Simulation summary

Q: What does r²SCAN give for Heusler Ru2TiGa (space group Fm-3m)?
A: The plasma energy is 4.6 eV, the root mean square Fermi speed is 0.38 ×10⁶ m/s, the coupling weighted logarithmic mean phonon energy is 20 meV, the coupling weighted root mean square phonon energy is 22 meV, the lambda times mean square phonon energy is 250 meV² and the phonon energy below which half of lambda lies is 20 meV.

Task: estimate the r²SCAN result for YNiAl3 (space group Pnma).
Answer: plasma energy (a) 2.9 eV, plasma energy (b) 5.1 eV and plasma energy (c) 2.4 eV